low-density a-InGaZnO<sub>4</sub> model with ρ = 5.53 g·cm⁻³, O atom (bonded to 1 In, 1 Ga and 1 Zn; 3.37 Å from the defect) at interstitial H (charge +1; as a hydroxyl; nearest metals Zn at 2.4 Å, Ga at 2.5 Å, Ga at 2.5 Å, In at 2.6 Å and In at 3.0 Å) | r2SCAN (remark: not checked against measurements; a learned potential made the glass; without the cell's charged background, about 0.2 eV higher per unit of positive charge; with the core hole its sign may differ) | initial-state O 1s binding-energy shift (relative to its element's mean in the defect-free film) -0.05 eV | initial-state O 1s binding-energy shift (relative to the same atom without the defect) 0.13 eV
interstitial O in amorphous In-Ga-Zn oxide (In:Ga:Zn = 2:3:1), at a site where it rests at charge 0 as a peroxide ion, with O bonded to Ga at 1.93 Å, In at 2.18 Å, In at 2.41 Å, and O bonded to Ga at 2.04 Å, Ga at 2.25 Å, Fermi level at the conduction band minimum, against ½O2 | r2SCAN (remark: a learned potential made the glass; not checked against measurements, and a related check on crystals missed; one site in one model) | formation energy (charge 0) 0.85 eV | formation energy (charge -2) -1.27 eV
clean GaN(10-10) surface with an adsorbed Ru_3 cluster, lowest form found, unreacted with the surface | PBEsol (remark: the same calculation in r2SCAN+rVV10 missed its lab check; the flat form isn't level) | binding energy per atom against isolated adatoms (positive if bound) 1.17 eV | energy to detach one atom as an isolated adatom 1.11 eV | energy per atom relative to the bulk metal 2.94 eV | binding energy per atom against free atoms (positive if bound) 4.83 eV
wurtzite GaN doped with 37.5% Sc on the cation sites, stress-free, one quasi-random Ga30Sc18N48 cell | PBEsol (remark: not checked against measurements) | electromechanical coupling kt² 11.2 %
Pt<sub>5</sub>CdAs (P4/mmm), r2SCAN structure | LAK | product ρλ of resistivity and mean free path (constant mean free path, along a) 15.5 ×10⁻¹⁶ Ω m² | product ρλ of resistivity and mean free path (constant mean free path, along c) 16.5 ×10⁻¹⁶ Ω m² | product ρλ of resistivity and mean free path (constant mean free path, from the conductivity's mean over directions) 15.8 ×10⁻¹⁶ Ω m²
freestanding (101)-oriented tetragonal ZrO<sub>2</sub> (P42/nmc) thin film with a thickness of 3 cation layers, indexed on a 3.6 × 3.6 × 5.2 Å cell, bare | r2SCAN+rVV10 (remark: not checked against measurements) | surface stress along the cell's 7.19 Å edge (positive if tensile) 5.51 N/m | surface stress perpendicular to the cell's 7.19 Å edge (positive if tensile) 4.46 N/m | magnitude of the shear surface stress along the cell's 7.19 Å edge 0.03 N/m
YPtAl (Pnma), r2SCAN structure, axes b < a < c | HSE06 + Boltzmann transport with a constant mean free path (remark: not checked against measurements) | transverse orbital magnetoresistance Δρ/ρ (averaged over three axes, with field times mean free path at 100 T nm) 2.2 % | transverse orbital magnetoresistance Δρ/ρ (averaged over three axes, with field times mean free path at 1000 T nm) 45 % | longitudinal orbital magnetoresistance Δρ/ρ (averaged over three axes, with field times mean free path at 100 T nm) 0.84 % | longitudinal orbital magnetoresistance Δρ/ρ (averaged over three axes, with field times mean free path at 1000 T nm) 13 %
Si-N bond breaking by OH⁻(aq) in SiCN modeled as a Si(NH<sub>2</sub>)<sub>3</sub>-N(CH<sub>3</sub>)SiH<sub>3</sub> cluster, 3 further explicit waters, etchant at 1 mol/L, associative path | ωB97M-V/C-PCM//B3LYP-D4 (remark: this method missed its lab check; in ωB97M-V/SMD it lies below a neighboring minimum, so is no barrier from that side) | Gibbs energy of the third transition state relative to the separated reactants (H transfer, 25 °C) 65.5 kJ/mol
diamond (C), Fe<sub>C</sub> center, net spin 1 μB at charge +1 and 0 μB at charge 0 | DD-r2SCAN + one-dimensional multiphonon theory with HSE06 coupling (remark: other routes probably dominate; depends on where the coupling is taken; such values missed their lab check badly, and real capture can be far faster) | direct multiphonon capture cross-section at 300 K (hole capture at charge 0) 4.6e-22 cm²
disordered RuO2 layer on Ru(0001), with 3.8 OH per nm² (a model of ruthenium's native oxide) versus amorphous SiO2 with 4.1 OH per nm², initial uptake of RuO4 with no inhibitor, precursor at 10 Pa | transition-state theory on optB88-vdW//r2SCAN+rVV10 (no better than guessing on published processes) (remark: r2SCAN+rVV10 missed its lab check on sticking probabilities; first steps on ideal surfaces, not a film's selectivity; one patch of a glass that a learned potential made; the limits are for a further step that takes 1 s or no time; the slab has a lower form; this approach missed its lab check on selectivity; uptake on oxidised Ru may be too high) | lower limit of log10 of the uptake rate on oxidised Ru over that on SiO2 (150 °C) 10.1 | lower limit of log10 of the uptake rate on oxidised Ru over that on SiO2 (250 °C) 9.0 | lower limit of log10 of the uptake rate on oxidised Ru over that on SiO2 (350 °C) 6.9 | upper limit of log10 of the uptake rate on oxidised Ru over that on SiO2 (150 °C) 22.2 | upper limit of log10 of the uptake rate on oxidised Ru over that on SiO2 (250 °C) 21.1 | upper limit of log10 of the uptake rate on oxidised Ru over that on SiO2 (350 °C) 20.3
gas-phase reaction SiH3N(CH3)2 → HN(CH3)2 + SiH2 | ωB97M(2)//PBE0-D3(BJ) (remark: not checked against measurements) | reaction enthalpy at 298 K 274.4 kJ/mol
gas-phase reaction cyclo[C(CH3)CH2CH2CH2CH] → cyclo[C(CH3)CHCH2CH2CH] + H | ωB97M-V//PBE0-D3(BJ) (remark: not checked against measurements) | reaction enthalpy at 298 K 354.3 kJ/mol
AlAs, H<sub>i</sub> center | r2SCAN with HSE06 band edges | transition level above valence band (+1/-1) 1.03 eV | transition level below conduction band (+1/-1) 1.06 eV
interstitial H near the interface of amorphous HfO2 on amorphous SiO2, 5.5 Å into the amorphous HfO2 from interface 2, bonded to 1 O at charge +2, bonded to 3 Hf at charge -1 | r2SCAN (remark: one site in one model; the H stays a proton, with its electrons on the stack's own atoms; a charge may be bound only by the small cell; the same calculation in HSE06 missed its lab check) | effective correlation energy U (charge +1) 5.89 eV
α-quartz SiO<sub>2</sub> (P3<sub>2</sub>21), F<sub>O</sub>–P<sub>Si</sub> center, charge 0 | r2SCAN | Bader charge of O (one atom 4.4 Å from the defect's centre) -1.62 e | Bader charge of O (one atom 4.5 Å from the defect's centre) -1.62 e | Bader charge of Si (one atom 4.9 Å from the defect's centre) 3.23 e | Bader charge of O (one atom 6.6 Å from the defect's centre) -1.61 e
amorphous In-Ga-Zn-O (In:Ga:Zn = 1:3:2), 12 O atoms (those within 4 Å of the defect) at an O vacancy (charge 0; the missing O was bonded to 2 In and 1 Ga; nearest metals Ga at 1.6 Å, In at 1.7 Å, In at 2.2 Å, Zn at 2.7 Å and Ga at 2.7 Å) | r2SCAN (remark: not checked against measurements; a learned potential made the glass) | mean initial-state O 1s binding-energy shift (relative to the same atoms without the defect) -0.12 eV
gaseous GaClI, name: chloroiodogallium | ωB97M-V//ωB97X-D3(BJ) | I 5p share of the extra electron's orbital in the relaxed anion 38 % | Ga 4s share of the extra electron's orbital in the relaxed anion 33 % | Ga 4p share of the extra electron's orbital in the relaxed anion 13 % | Cl 3p share of the extra electron's orbital in the relaxed anion 13 % | root-mean-square radius of the extra electron's orbital in the relaxed anion 2.4 Å
Zr–Hg pair (neutral atoms, isolated), lowest electronic state found, relative to the separate atoms | scalar-relativistic ωB97M-V (remark: not checked against measurements) | interaction energy (1.4 Å apart) 50.17 eV | interaction energy (1.5 Å apart) 34.28 eV | interaction energy (1.6 Å apart) 23.54 eV | interaction energy (1.8 Å apart) 11.19 eV | interaction energy (2 Å apart) 5.209 eV | interaction energy (2.2 Å apart) 2.281 eV
initially bare rutile-phase TiO<sub>2</sub>(110) with O replaced by Br (2 Br per O) at an areal density of 5.2 O nm⁻², 1.15 nm² cell | r2SCAN+rVV10 (remark: a rebuilt layer, which a real surface needn't reach; sensitive to the slab's thickness) | number of broken back bonds in the cell 8
Si(GeH<sub>3</sub>)<sub>2</sub>F-H + HF (Si-H cleavage in water, SiGe cluster model), 3 further explicit waters, etchant at 1 mol/L, associative path | ωB97M-V/C-PCM//B3LYP-D4 (remark: this method missed its lab check; the change with temperature is unreliable) | log10 of the Eyring rate per bond in s⁻¹ (80 °C, 1 mol/L of etchant) 0.9
S-decorated O vacancy near the interface of amorphous Al<sub>2</sub>O<sub>3</sub> on amorphous InGa<sub>3</sub>Zn<sub>2</sub>O<sub>8</sub>, 0.3 Å into the amorphous InGa3Zn2O8 from interface 1 | HSE06 (remark: one site in one model; includes a wider rearrangement of the stack; a lower structure may be missing; an unsure charge correction; not checked against measurements) | binding energy (positive if bound) relative to a free S atom (Fermi level at the VBM of amorphous InGa3Zn2O8) 5.57 eV | binding energy (positive if bound) relative to a free S atom (Fermi level at mid-gap of amorphous InGa3Zn2O8) 2.71 eV
F-terminated Si(100)-(2×1) (one F per dimer atom), etch step (*Si)2(*SiF)SiF + HF(g) → (*Si)2SiF2 + *SiHF (HF breaking the Si-Si dimer bond; biaxially strained by +2%), 1.23 nm² cell | rev-vdW-DF2//r2SCAN+rVV10 (remark: r2SCAN+rVV10 missed its lab check on barriers) | activation barrier (from the adsorbed state) 1.34 eV | transition-state energy (relative to the separated reactants) 1.08 eV | reverse barrier 2.63 eV | overall barrier (largest rise from any state to a later one) 1.34 eV
surface reaction Al(CH<sub>3</sub>)<sub>3</sub>* + TiBr<sub>4</sub>* → Al(CH<sub>3</sub>)<sub>3</sub>Br* + TiBr<sub>3</sub>* on the Al-terminated γ-TiAl(110) surface | optB88-vdW//rev-vdW-DF2 (remark: the same calculation in rev-vdW-DF2 missed its lab check; the path may rise further; a much lower path may exist; only an estimate, as no saddle converged) | activation barrier from the separately adsorbed reactants 2.45 eV
the reaction Al(CH3CH(CH2)CH3)2(Cp)* → Al(CH3CH(CH2)CH3)(Cp)* + CH3CH(CH2)CH3* on Al-terminated RuAl(100) | r2SCAN+rVV10//rev-vdW-DF2 (remark: the same calculation in rev-vdW-DF2 missed its lab check) | activation barrier from the adsorbed reactant 0.83 eV | energy of the transition state relative to the gas-phase reactant -0.96 eV